Computed values

DFT-r2SCAN gives Ti3Ir2O10 (titanium iridium oxide) (Pmma) a bulk modulus of 247 GPa.
DFT-r2SCAN predicts that WGaSn intermetallic (P4/nmm) has a bulk modulus of 152 GPa.